Simulation summary

(100)-oriented Ag2 Cu1 Sn1 surface (Pmn2₁), slab thickness = 9.2 Å | PW91 (remark: doubtful: it includes the strain energy of another functional's geometry) | surface energy: 0.51 J/m²
C3 Nb1 Ti2 (Immm) | PBEsol | energy of formation: -0.86 eV per atom